BaOsF6 (R-3m), (11-20) surface, 3.8 Å film by r2SCAN+rVV10 -> conduction band minimum below the vacuum level 4.5 eV